Simulation summary

RPBE ΔSCF on r²SCAN+rVV10 geometries predicts that a surface Ir atom (bonded to 9 Ir, and to Se of the adsorbate; 0.1 Å above the adsorbate-free surface's top heavy atom) beside intact adsorbed H2Se on adsorbate-free Ir(111) (surface concentration Γ = 0.98 nm⁻²) (remark: its lab check passed, but had no case like this; at best metastable, as a reacted form is lower) has a core-level Ir 4f7/2 binding energy (from the Fermi level, calibrated to one measured line) of 60.64 eV and a core-level Ir 4f7/2 binding-energy shift (relative to the substrate's own line) of -0.17 eV.